Simulation summary

[r2SCAN] YAl3N4 (Cm), interstitial W, an ordered alloy (remark: the guest may have taken a host atom's site; this charge state isn't settled): nearest-neighbour W–N distance, charge state +6 = 1.84 Å, nearest-neighbour W–N distance, charge state +5 = 1.87 Å
[DD-RSH-CAM] GaAl7N8 (Cm), W on Al's site, an ordered alloy, on the 4b site with 4 N neighbours at a mean 1.89 Å: nearest-neighbour W–N distance, charge state 0 = 2.00 Å, tungsten displacement from the lattice site in the 0 charge state = 0.20 Å, nearest-neighbour W–N distance, charge state -2 = 2.12 Å, tungsten displacement from the lattice site in the -2 charge state = 0.25 Å
[r2SCAN] Al7BN8 (Cm), W on Al's site, an ordered alloy, on the 4b site with 4 N neighbours at a mean 1.90 Å: nearest-neighbour W–N distance, charge state +3 = 1.81 Å, tungsten displacement from the lattice site in the +3 charge state = 0.13 Å, nearest-neighbour W–N distance, charge state +2 = 1.82 Å, tungsten displacement from the lattice site in the +2 charge state = 0.16 Å, nearest-neighbour W–N distance, charge state +1 = 1.94 Å, tungsten displacement from the lattice site in the +1 charge state = 0.19 Å
[HSE06] InAl7N8 (#8), W(In), atomically ordered alloy: nearest-neighbour W–N distance, charge state 0 = 1.98 Å, tungsten displacement from the lattice site in the 0 charge state = 0.23 Å, nearest-neighbour W–N distance, charge state -1 = 2.01 Å, tungsten displacement from the lattice site in the -1 charge state = 0.22 Å